First-principles data

crystal & case & method & remark & result \\
\hline
gas-phase reaction CoOCl$_{2}$⁻ → CoCl$_{2}$⁻ + O & - & ωB97M-V//ωB97X-D3(BJ) & not checked against measurements; unsure, as CCSD(T) disagrees; the double hybrid and the other functionals disagree & dissociation energy D_0 3.48 eV \\
SiI$_{3}$OC(CH$_{3}$)(CHC(CH$_{3}$)(O)) adsorbed on Si-terminated CoSi$_{2}$(111) & - & rev-vdW-DF2 & this method missed its lab check; a lower, chelated state may have been missed & energy of adsorption (negative = exothermic) -1.40 eV; formation energy with respect to gaseous CH$_{4}$, H$_{2}$O, SiH$_{4}$, HI and H$_{2}$ 1.51 eV \\
bare monoclinic HfO$_{2}$($\bar{1}$11) & reaction MoCl5 → MoCl4* + Cl* (dissociative adsorption), 1.31 nm² cell & transition-state theory on HSE06-D3(BJ)//r2SCAN+rVV10 & r2SCAN+rVV10 missed its lab check on barriers & log10[k(100 °C)/s⁻¹], starting from the adsorbed state 10.3; log10[k(200 °C)/s⁻¹], starting from the adsorbed state 10.8; log10[k(300 °C)/s⁻¹], starting from the adsorbed state 11.0; log10[k(400 °C)/s⁻¹], starting from the adsorbed state 11.3 \\
pyrrole adsorbed on fluorinated α-Al2O3(0001), with 15.3 bridging F per nm² & coverage 0.73 per nm², intact & r2SCAN+rVV10 & not checked against measurements & adsorption energy, defined as E(adsorbate/surface) − E(surface) − E(free adsorbate) -0.35 eV \\
a free-standing (011) film of 6 cation layers cut from polar orthorhombic (Pca21) ZrO2 & polar axis c, with 1 × (F⁻ added on the positive face and O replaced by F on the negative face) per 38 Å² cell & PBEsol on r2SCAN+rVV10 geometries & not checked against measurements; rough, as the bare film leaves this phase & energy change relative to the clean slab per surface charge pair added, with HF uptake and H$_{2}$O release (negative if favourable) -1.381 eV \\
oxygen atom replacing sulfur in a free-standing 1T-PtS$_{2}$ monolayer & - & r2SCAN+rVV10 & not checked against measurements & zero-charge formation energy from gaseous O$_{2}$ and α-S 0.05 eV \\
reaction Co(EtCp)2* → Co(cyclo[C(CHCH3)CHCHCHCH])(EtCp)* + H* on Al/Co-terminated CoAl(110) precovered with 1.9 CH3CH(CH2)CH3 per nm² & 1.6 nm² cell & rev-vdW-DF2 & this method missed its lab check on clean surfaces' barriers; the program warned about an electronic state & E$_{TS}$ − E$_{IS}$, with the adsorbed reactant as initial state 0.76 eV; ΔΔE_TS (covered − clean, each vs. gas phase) 0.33 eV \\
N$_{2}$H$_{4}$* → 2 NH$_{2}$* on acac-precovered Rh(111) (1.9 acac/nm²) & 1.57 nm² cell, acac: acetylacetonate & rev-vdW-DF2 & this method missed its lab check on clean surfaces' barriers & E$_{TS}$ − E$_{IS}$, with the adsorbed reactant as initial state 0.75 eV; reverse activation energy relative to the separately adsorbed products 1.62 eV \\